Calculated properties

Task: estimate the hybrid DFT (HSE06) result for Re on Si's site in diamond cubic Si (Fd-3m) (charge +1, spin 1, about Td symmetry, nucleus: Si with 4 Si at 2.35 to 2.36 Å, 4.54 Å from the atom with the most spin, mean of 12 alike) (remark: a mean over unlike nuclei or directions; the isotropic part lacks core polarization).
Answer: ²⁹Si a_iso 0.91 MHz and ²⁹Si anisotropic hyperfine parameter b (with A∥ = a + 2b) -0.19 MHz